1. bare cubic TaN(100), distorted, surface Ta atom (bonded to 4 N, and to N of the adsorbate; 0.6 Å below the adsorbate-free surface's top heavy atom) beside reacted trisilylamine (split into SiH2 (on N and Ta), 3 × H (on Ta) and H4NSi2 (on N and Ta)), coverage 0.65 per nm²: r²SCAN ΔSCF on r²SCAN+rVV10 geometries (remark: its lab check passed, but had no case like this; the thin slab distorts; the surface is metastable, as it has a lower form; the slab is probably too thin, so it may be 0.4 eV off; other products may be lower) ΔBE(Ta 4f7/2) vs. the substrate peak -0.40 eV, Ta 4f7/2 initial-state shift vs. the substrate line -0.52 eV, final-state term of ΔE$_B$(Ta 4f7/2) relative to the substrate peak 0.12 eV
2. a-SiO$_2$ functionalized with OH at 4.1 groups/nm², Ta atom (bonded to 5 Cl, and to O of the surface) of intact adsorbed TaCl5, surface coverage 0.69 nm⁻²: HSE06 ΔSCF on r²SCAN+rVV10 geometries (remark: not checked against measurements; one small patch, and a learned potential made the glass; the surface is metastable, as it has a lower form; less sure for a transition metal in a compound) Ta 4f7/2 core-level shift with respect to Ta bound to 5 Cl atoms in gaseous TaCl$_5$ -0.93 eV
3. Si(100)-(2×1), with one OH and one H on each dimer, and every OH on the same side of the row, Ta atom (bonded to 5 N, and to O of the surface) of intact adsorbed Ta(NMe2)5, coverage 0.85 per nm²: PBEsol ΔSCF on r²SCAN+rVV10 geometries (remark: not checked against measurements; less sure for a transition metal in a compound) core-level Ta 4f7/2 binding-energy shift (relative to Ta bonded to 5 N in gaseous Ta(NMe2)5) -0.46 eV